Calculated properties

bare β-Si$_{3}$N$_{4}$(10$\bar{1}$0) slab, etch step *NH + HF(g) → F (on 1 Si) + *NH-H (HF splitting its H-F bond; once the site has reacted with 1 HF), 1.32 nm² surface cell
functional: r2SCAN+rVV10
remark: the surface is metastable, as it has a lower form; charges from the smooth valence density
Bader charge of the reacting N atom at the transition state: -1.98 e
Bader charge of the reacting Si atom at the transition state: 3.13 e
Bader charge of the reacting F atom at the transition state: -0.81 e
Bader charge of the reacting H atom at the transition state: 0.74 e

bare Mo(110), reaction Mo(NtBu)2(NMe2)2 → Mo(NtBu)2(NMe2)* + NMe2* (Mo(NtBu)2(NMe2)2 = bis(tert-butylimido)bis(dimethylamido)molybdenum) at a full inhibitor layer of acetylacetone (enol) (bound by Hacac → C5H7O2* + ½ H2; 3.3 per nm²), less one molecule per cell,, 1.54 nm² cell
functional: r2SCAN+rVV10
Bader charge of the reacting N atom at the transition state: -1.20 e

methylated amorphous SiO$_{2}$ as a model for SiOCH, with 2.8 Si–CH$_{3}$ nm⁻² and 1.4 OH nm⁻², reaction [C4H12NSi]* + Ru(tmm)(CO)3 → [C4H12NSi]Ru(tmm)(CO)2* + CO (Ru(tmm)(CO)3 = tricarbonyl(trimethylenemethane)ruthenium) at a full inhibitor layer of bis(dimethylamino)dimethylsilane (bound by SiMe2(NMe2)2 + H* → SiC4H12N* + C2H7N; 0.7 per nm²), 1.45 nm² supercell
functional: r2SCAN+rVV10
remark: an unconfirmed saddle; one patch of a glass that a learned potential made; the slab may have a lower form
Bader charge of the reacting N atom at the transition state: -1.47 e
Bader charge of the reacting Ru atom at the transition state: 0.87 e
Bader charge of the reacting C atom at the transition state: 1.12 e

clean AlN(10$\bar{1}$0) surface, reaction Al(CH3)3(g) → Al(CH3)2* + CH3* (dissociative adsorption; Al(CH3)2 goes to the N atom and CH3 to the Al atom) at two bonded surface atoms (bare Al and bare N), 1.23 nm² surface cell
functional: r2SCAN+rVV10
Bader charge of the reacting N atom at the transition state: -2.52 e
Bader charge of the reacting C atom at the transition state: -0.73 e

otherwise clean GaN(11$\bar{2}$0) surface, reaction CH3* + H* → CH4(g) (recombinative desorption) at two bonded surface atoms (Ga-CH3 and N-H), 1.14 nm² surface cell
functional: r2SCAN+rVV10
Bader charge of the reacting N atom at the transition state: -1.59 e
Bader charge of the reacting Ga atom at the transition state: 1.64 e
Bader charge of the reacting H atom at the transition state: 0.36 e
Bader charge of the reacting C atom at the transition state: -0.46 e